Calculated properties

In4PAs2Sb (Pmm2, No. 25), -2.4% (001) biaxial strain | LDA | E_strained − E_unstrained 8.293 meV/atom | mean in-plane normal stress in the tension-positive convention -2.003 GPa
Zn3S2Se (C222, No. 21), uniaxial [010] strain of -1.2% | PBE | E_strained − E_unstrained 0.968 meV/atom | uniaxial stress (tension positive) -1.045 GPa
WTi4C5 (R-3m, No. 166), +3% biaxial strain in (10-10), no Poisson relaxation | PET-OMAD-S (machine-learned potential) | E_strained − E_unstrained 32.81 meV/atom | mean in-plane normal stress in the tension-positive convention 16.35 GPa
gray antimony (Sb), uniaxial [11-20] strain of -2% | PET-OMAD-S (machine-learned potential) | E_strained − E_unstrained 2.124 meV/atom | uniaxial stress (tension positive) -1.067 GPa
CuGaSe2 (P63/mmc, No. 194), +3% (0001) biaxial strain | MACE-MPA-0 (machine-learned potential) | E_strained − E_unstrained 10.53 meV/atom | mean in-plane normal stress in the tension-positive convention 2.252 GPa
SiO2 (P6222, No. 180), uniaxial [11-20] strain of -2% | non-SCC DFTB (tight binding) | E_strained − E_unstrained 1.987 meV/atom | uniaxial stress (tension positive) -2.410 GPa
GaAlP2 (P3m1, No. 156), uniaxial [0001] strain of +1% | GFN1-xTB (tight binding) | E_strained − E_unstrained 0.899 meV/atom | uniaxial stress (tension positive) 1.300 GPa
brookite (TiO2), -4.5% biaxial strain in (001), no Poisson relaxation | PET-OMat-S (machine-learned potential) | E_strained − E_unstrained 65.38 meV/atom | mean in-plane normal stress in the tension-positive convention -22.47 GPa
HfZrO4 (P-4m2), +1.6% uniaxial strain along [110] | MACE-MPA-0 (machine-learned potential) | E_strained − E_unstrained 3.783 meV/atom | uniaxial stress (tension positive) 6.544 GPa
AgAuSn (I4/mmm, No. 139), uniaxial [110] strain of +3% | MACE-MPA-0 (machine-learned potential) | E_strained − E_unstrained 3.282 meV/atom | uniaxial stress (tension positive) 1.574 GPa
zinc-blende InP (F-43m), -1% biaxial strain in the (001) plane | Vashishta (force field) | E_strained − E_unstrained 1.530 meV/atom | mean in-plane normal stress in the tension-positive convention -0.978 GPa
HfPtSe3Te (P3m1), +2% biaxial strain in the (0001) plane, other dimensions held | optB88-vdW | E_strained − E_unstrained 9.116 meV/atom | mean in-plane normal stress in the tension-positive convention 2.774 GPa
In2TeS (Fmmm), +2% biaxial strain in the (100) plane | PET-MAD-S 1.6 (machine-learned potential) | E_strained − E_unstrained 2.774 meV/atom | mean in-plane normal stress in the tension-positive convention 0.708 GPa
SiGe (P-3m1, No. 164), +1.2% (0001) biaxial strain | GFN1-xTB (tight binding) | E_strained − E_unstrained 3.326 meV/atom | mean in-plane normal stress in the tension-positive convention 1.887 GPa
Cr2MnSb3 (P-3m1, No. 164), -0.5% (0001) biaxial strain | SevenNet-l3i5 (machine-learned potential) | E_strained − E_unstrained 0.338 meV/atom | mean in-plane normal stress in the tension-positive convention -0.521 GPa
Ge3Si (P3m1), +1.8% shear strain between [1-100] and [0001] | Tersoff (force field) | E_strained − E_unstrained 1.161 meV/atom | shear stress component 0.941 GPa